| compound | space group | method | λ_dip (reflectance) [nm] | dip reflectivity R_dip [%] |
|---|---|---|---|---|
| cubic Mg2NiCu | Fm-3m, #225 | r2SCAN | 670 | 57 |
| orthorhombic BaPt2Ga | Pmmn, #59 | r2SCAN | 390 | 40 |